Calculated properties

crystal; symmetry; theory; remark; maximum zone-center phonon frequency (no LO-TO splitting) [cm^-1]
NiClI; R3m; PBE+D3(BJ); without LO-TO splitting; 223